Computed values

| Formula | Case | Functional | Remark | Result |
|---|---|---|---|---|
| SiO₂/4H-SiC(11-20) structure after nitridation | C atom (bonded to 3 Si at 1.78 to 1.79 Å; 0.0 Å from the defect's centre; 0.7 Å into the 4H-SiC from the interface) at a C dangling bond (backed by three Si) (charge -1; 0.7 Å into the 4H-SiC from the interface) in a stack | r²SCAN ΔSCF on HSE06 geometries | atoms' shifts narrowly missed their lab check; one small model of the interface | C 1s core-level shift (CLS) referenced to the same atom in the defect-free cell -2.49 eV |
| N on O's site in amorphous In-Zn oxide (In:Zn = 1:1) | mean over sites | HISS | a learned potential made the glass; not checked against measurements, and a related check on crystals missed | incorporation energy of ½N₂ into the O vacancy (initial charge 0, final charge -1, Fermi energy at the CBM, negative if exothermic) 0.39 eV; incorporation energy of ½N₂ into the O vacancy (initial charge +2, final charge -1, Fermi energy at the CBM, negative if exothermic) 0.13 eV |